Computed values

When benzotriazole adsorbed on fluorinated monoclinic HfO2(-111), with 18.3 F per nm² (non-dissociative adsorption, θ = 0.76 nm⁻²) is calculated with r2SCAN+rVV10 (remark: the surface is metastable, as it has a lower form; a bond of the surface opens), the shortest N-Hf bond length between adsorbate and surface is 2.31 Å, the largest-magnitude change in N-N bond length on adsorption (signed) is -0.042 Å, the largest adsorption-induced change in C-N bond length is -0.013 Å and the largest adsorption-induced change in N-H bond length is 0.010 Å.
When N2 adsorbed on Hf/N-terminated HfN(100) is calculated with rev-vdW-DF2 (remark: the program warned about an electronic state), the minimum adsorbate–surface N–Hf distance is 2.23 Å and the r(N–N) within the adsorbate is 1.13 Å.